Crystal	Symmetry	Case	Functional	Magnetization M [μ_B/atom]
Heusler DyPd₂Sn	-	-	r2SCAN	1.2
Sn₂MnTe₄(100) slab	C2/m	20.3 Å film	PBEsol	0.5